First-principles data

Formula & Symmetry & Method & Result \\
\hline
Zr$_3$Fe$_3$CuGe$_2$ (zirconium iron copper germanide) & P$\bar{6}$2m & DFT (r2SCAN) & ε″ (interband, 3 eV) 14; ε″ (interband, 5 eV) 9.5 \\
Pt-Sn compound Pt$_2$Sn & Pnma & DFT (r2SCAN) & Drude plasma energy ħΩ_p 4.68 eV; √⟨v_F²⟩ 7.49 ×10⁵ m/s; interconnect figure of merit ρλ 17.8 ×10⁻¹⁶ Ω m²; minimum plasma energy ħω_p 4.29 eV; maximum plasma energy ħω_p 5.21 eV; ρ × λ (best axis) 15.1 ×10⁻¹⁶ Ω m² \\
Sr-Sn-Bi compound Sr$_3$Sn$_4$Bi & I4/mcm & DFT (r2SCAN) & volume-normalized absorption cross section of a small nanosphere in water (400–700 nm) 16 μm²/μm³; volume-normalized absorption cross section of a small nanosphere in water (700–1350 nm) 4.2 μm²/μm³ \\
As1 In1 Te1 Zn1 & R3m & r2SCAN+rVV10 & mean atomic volume 28.2 Å^3/atom \\